Simulation summary

Br5Fr2NbSe [I4mm, No. 107], neutral v_Fr center, 36-atom supercell, elemental reference states by PBEsol => formation enthalpy 4.4 eV
Ga2O4V [Imma, No. 74], neutral O_i center, 28-atom supercell, elemental reference states by PBEsol (remark: doubtful: this method may have relaxed the cell to another structure than the given one) => formation enthalpy -1.3 eV
GePtSn [F-43m, No. 216], neutral v_Sn center, 24-atom supercell, elemental reference states by HSE06 (remark: doubtful: it includes the strain energy of another functional's geometry) => formation enthalpy 1.1 eV
LiYbCu2P2 [P-3m1], neutral Yb vacancy, 24-atom cell, from the pure elements by r2SCAN (remark: doubtful) => formation enthalpy 4.7 eV
AgBaGaMg [R3m, No. 160], neutral Ba_i center, 32-atom supercell, elemental reference states by r2SCAN (remark: doubtful) => formation enthalpy 1.8 eV
YZn4Zr [F-43m, No. 216], neutral v_Y center, 24-atom supercell, elemental reference states by PBEsol => formation enthalpy 2.0 eV
GeHfIr [P63mc, No. 186], neutral Hf_Ge center, 36-atom supercell, elemental reference states by r2SCAN+SOC (remark: doubtful: it includes the strain energy of another functional's geometry) => formation enthalpy 0.8 eV
CdHg3S6Zn2 [Cm, No. 8], neutral v_Hg center (site 1 of 3), 36-atom supercell, elemental reference states by TM (remark: doubtful: it includes the strain energy of another functional's geometry) => formation enthalpy 2.0 eV
ordered K0.5Na0.5HgBr3 [R-3, No. 148], neutral v_Hg center, 40-atom supercell, elemental reference states by r2SCAN => formation enthalpy 3.3 eV
ordered In0.5Ga0.5P0.875As0.125 [P1, No. 1], neutral v_In center (site 1 of 4), 32-atom supercell, elemental reference states by optPBE-vdW (remark: doubtful: it includes the strain energy of another functional's geometry) => formation enthalpy 2.6 eV
ordered Rb0.5K1.5AuSb [Pm, No. 6], neutral v_Au center, 32-atom supercell, elemental reference states by SevenNet-l3i5 (machine-learned potential) => formation enthalpy 1.0 eV
As3In5S3 [Pm, No. 6], neutral v_In center (next to 3 As and 1 S), 33-atom supercell, elemental reference states by PET-OMat-S+D3(BJ) (machine-learned potential) => formation enthalpy 3.0 eV
P2Pt2SrY [P-3m1, No. 164], neutral Pt_Y center, 24-atom supercell, elemental reference states by HSE06 (remark: doubtful: it includes the strain energy of another functional's geometry) => formation enthalpy 4.9 eV
Cd2HgS3 [Cm, No. 8], neutral v_Cd center (site 2 of 4), 36-atom supercell, elemental reference states by MACE-MPA-0 (machine-learned potential) => formation enthalpy 2.7 eV
Cd5HgSe4Te2 [Cm], neutral Te vacancy (next to 3 Cd and 1 Hg), 36-atom cell, from the pure elements by r2SCAN => formation enthalpy 1.8 eV
Sn3Yb5 [I4/mcm, No. 140], neutral v_Sn center (10-fold site), Sn-rich limit, 32-atom supercell by HSE06 (remark: doubtful: it includes the strain energy of another functional's geometry) => formation enthalpy 2.3 eV